r2SCAN run on AgCNaO₃ in Ibca finished: formation energy = -1.37 eV/atom
r2SCAN+rVV10 run on Ni5Ge2Bi in P63/mmc finished: formation energy = -0.16 eV/atom